First-principles data

RPBE//rev-vdW-DF2 gives CH3CH2I* dissociation to CH3CHI* + H* on C2H5/Ru(0001) with 4.9 C2H5 species/nm² (surface cell area 1.02 nm²) (remark: the layer has a lower arrangement that the search missed; the barrier may be too high, as the path starts above the reactants' lowest state; the layer rearranges into a higher form than its reference, and a lower one may exist; the search may have missed a lower arrangement of the layer; a reactant or product has no intact minimum; the reactant is unbound in this method, so this means little) a reaction barrier measured from the adsorbed reactant of 2.01 eV.